First-principles data

hydroxylated monoclinic HfO2(-111), with 2.3 terminal OH and 2.3 bridging OH per nm², reaction C4H9S* → C4H8 + S* + H* at a full inhibitor layer of butanethiol (bound by BuSH + OH* → C4H9S* + H2O; 3.8 per nm²), 1.31 nm² cell by HSE06-D3(BJ)//r2SCAN+rVV10 (remark: r2SCAN+rVV10 missed its lab check on layers' densities and losses) -> activation energy (E_act) 2.95 eV, reaction energy with products adsorbed 2.01 eV, ΔEr (gaseous product desorbed) 2.75 eV, E_des of the gaseous product 0.74 eV
bare (110) face of tungsten, triethylaluminium adsorbed on a full inhibitor layer of butanethiol (bound by BuSH → C4H9S* + ½ H2; 6.1 per nm²), less one molecule per cell,, 1.48 nm² cell, gas at 10 Pa by transition-state theory on r2SCAN+rVV10 (remark: not checked against measurements; the reference layer relaxed to a lower form; with estimated vibrations) -> common logarithm of the fraction of sites occupied by the intact molecule at equilibrium at 250 °C, disregarding reactions -8.5